First-principles data

Formula & Space group & Case & Functional & Remark & Result \\
\hline
orthorhombic Y$_{3}$MgRhIr$_{2}$Sn$_{2}$ & Amm2 & 193Ir Mössbauer spectroscopy & r2SCAN & - & quadrupole splitting (Ir) 5.12 mm/s; field gradient Vzz (Ir) 30.0 ×10²¹ V/m²; field gradient's asymmetry (Ir) 0.82 \\
double perovskite Ca$_{2}$CrMoO$_{6}$ & - & - & r2SCAN+U & - & quadrupole coupling size (Cr) 5.61 MHz; highest NQR line (Cr) 2.81 MHz; field gradient Vzz (Mo) 7.84 ×10²¹ V/m²; field gradient's asymmetry (Mo) 0.23; quadrupole coupling size (Mo) 4.17 MHz; highest NQR line (Mo) 1.24 MHz \\
orthorhombic Ta$_{2}$NbWB$_{4}$ & Amm2 & - & r2SCAN & - & least unscreened plasma energy over polarisations 4.76 eV; lowest plasmon 23.03 eV \\
triclinic MnFeB & P$\bar{1}$ & - & r2SCAN + SOC & - & magnetic anisotropy constant 0.28 MJ/m³; magnetic anisotropy energy 0.025 meV per magnetic atom \\
tetragonal NiPt$_{8}$ & I4/mmm & - & r2SCAN + SOC & - & magnetic anisotropy constant 0.12 MJ/m³; magnetic anisotropy energy 0.097 meV per magnetic atom; spin magnetisation 0.22 T \\
orthorhombic Cs$_{2}$PbO$_{3}$ & Cmcm & hole carriers & HSE06 + SOC & - & Seebeck coefficient at 600 K (doping 1e+21 per cm³) 120 μV/K \\
trigonal GaGeO$_{3}$ & P$\bar{3}$1m & Cl substituting for O, optimal growth conditions for forming the defect & r2SCAN with HSE06 band edges & - & formation energy with Fermi level at valence band top (charge +1) -1.05 eV \\
tetragonal EuYb$_{2}$SbBr$_{3}$ & P4/mmm & - & r2SCAN+U & - & Curie Weiss temperature -16 K \\
tetragonal AgAlSnSe$_{4}$ & I$\bar{4}$ & - & r2SCAN+rVV10 & - & rms displacement at 298 K (Ag, c) 0.159 Å; rms displacement at 298 K (Ag, perpendicular to c) 0.165 Å; rms displacement at 298 K (Al, c) 0.110 Å; rms displacement at 298 K (Al, perpendicular to c) 0.124 Å; rms displacement at 298 K (Sn, c) 0.111 Å; rms displacement at 298 K (Sn, perpendicular to c) 0.110 Å \\
orthorhombic Ba$_{3}$Ir & Cmmm & - & r2SCAN+rVV10 & - & states at Fermi level 0.63 per eV per atom; unenhanced Sommerfeld coefficient 5.96 mJ/(mol K²); states at Fermi level with spin-orbit coupling 0.67 per eV per atom \\
tetragonal Ti$_{2}$MnCoRh$_{2}$Ga$_{2}$ & P$\bar{4}$m2 & - & r2SCAN + SOC & - & magnetic anisotropy constant -0.34 MJ/m³; magnetic anisotropy energy -0.12 meV per magnetic atom \\
trigonal Ba$_{3}$Gd$_{2}$IrO$_{9}$ & P$\bar{3}$m1 & 193Ir Mössbauer spectroscopy & r2SCAN & - & quadrupole splitting (Ir) 0.23 mm/s; field gradient Vzz (Ir) 1.52 ×10²¹ V/m²; field gradient's asymmetry (Ir) 0.00 \\
Pb(110) (Fm$\bar{3}$m) grown on SrTa$_{4}$O$_{11}$(10$\bar{1}$2) (P6$_{3}$22) & - & - & r2SCAN+rVV10 & - & interface dipole -0.15 eV \\
NbW7 & P4/mmm & - & r2SCAN & - & permittivity at 633 nm (ε1) -0.38 \\
tetragonal Sr$_{2}$IrCu$_{3}$Sn$_{4}$ & P$\bar{4}$m2 & 193Ir Mössbauer spectroscopy & r2SCAN & - & quadrupole splitting (Ir) -0.48 mm/s; field gradient Vzz (Ir) -3.13 ×10²¹ V/m²; field gradient's asymmetry (Ir) 0.00 \\
cubic CsNa$_{4}$Au$_{3}$F$_{12}$ & Im$\bar{3}$ & - & r2SCAN & - & field gradient's asymmetry (Au) 0.61; quadrupole coupling size (Au) 60.0 MHz; highest NQR line (Au) 31.8 MHz \\
Cs3NaOs2O9 & P63/mmc & - & r2SCAN & - & field gradient Vzz (Os) 16.2 ×10²¹ V/m²; field gradient's asymmetry (Os) 0.06 \\
HZO & Cmmm & Fe substituting for Hf, optimal growth conditions for forming the defect & r2SCAN with HSE06 band edges & - & formation energy with Fermi level at valence band top (charge +2) 0.53 eV; formation energy with Fermi level at valence band top (charge +1) 0.40 eV; formation energy with Fermi level at valence band top (charge 0) 1.59 eV; formation energy with Fermi level at valence band top (charge -1) 2.93 eV; formation energy with Fermi level at valence band top (charge -2) 6.43 eV; formation energy with Fermi level at valence band top (charge -3) 11.61 eV \\
trigonal Ca$_{2}$CuAu$_{6}$ & P$\bar{3}$m1 & 197Au Mössbauer spectroscopy & r2SCAN & - & quadrupole splitting (Au) -1.98 mm/s; field gradient Vzz (Au) -18.2 ×10²¹ V/m²; field gradient's asymmetry (Au) 0.39 \\
14H-SiC & P3m1 & - & r2SCAN & - & largest Pockels coefficient 0.34 pm/V; largest n3r 5.93 pm/V; largest n3r over the permittivity along the field 0.58 pm/V \\
tetragonal MgCr$_{2}$Ir$_{3}$ & P4/mmm & - & r2SCAN + SOC & - & magnetic anisotropy constant -5.13 MJ/m³; magnetic anisotropy energy -1.4 meV per magnetic atom \\
RhCu2 & P-3m1 & - & r2SCAN + SOC & - & magnetic anisotropy constant -0.71 MJ/m³; magnetic anisotropy energy -0.17 meV per magnetic atom \\
orthorhombic AuAsTe & Ima2 & 197Au Mössbauer spectroscopy & r2SCAN+rVV10 & - & quadrupole splitting (Au) 3.19 mm/s; field gradient Vzz (Au) 29.8 ×10²¹ V/m²; field gradient's asymmetry (Au) 0.25 \\
orthorhombic SrZnSi$_{2}$ & Cmcm & - & r2SCAN & - & universal anisotropy index 0.47 \\
zinc-blende cadmium telluride & F$\bar{4}$3m & Cl substituting for Te, optimal growth conditions for forming the defect & r2SCAN+rVV10 with HSE06 band edges & further charges may be stable & formation energy with Fermi level at valence band top (charge -1) 2.91 eV \\
K2SrPaTe4 & P2/m & - & r2SCAN+rVV10 & - & magnetic moment 0.00 μB per atom \\
CuRh5Sc2B2 & No. 127 & - & r2SCAN & - & lowest plasmon 20.18 eV; width of hyperbolic range 0.00 eV \\
cubic LiAu$_{3}$ZrTe$_{4}$ & P$\bar{4}$3m & 197Au Mössbauer spectroscopy & r2SCAN+rVV10 & - & quadrupole splitting (Au) -1.01 mm/s; field gradient Vzz (Au) -9.56 ×10²¹ V/m²; field gradient's asymmetry (Au) 0.00 \\
monoclinic Ba$_{6}$Ge$_{2}$N & P2$_{1}$/c & - & r2SCAN & - & electron mass (along b) 0.81 m_e; electron mass (normal to the ab plane) 0.84 m_e; electron mass (along a) 15 m_e \\
triclinic Al$_{17}$O$_{21}$N$_{3}$ & P1 & C substituting for N, 1a site at x = 0.48, y = 0.24, z = 0.51, growth conditions giving the lowest defect formation energy & r2SCAN with HSE06 band edges & - & formation energy with Fermi level at valence band top (charge +3) -0.63 eV; formation energy with Fermi level at valence band top (charge +2) -0.48 eV \\
Y2CoGa & Amm2 & - & r2SCAN & - & Curie temperature 265 K; mean field temperature 372 K; Curie Weiss temperature 372 K; magnon bandwidth 208 meV; spin wave stiffness 695 meV Å²; exchange stiffness 2.4 pJ/m \\
CrRu3 & P63/mmc & - & r2SCAN & - & mean spins by Hirshfeld partitioning (Cr) 2.35 μB \\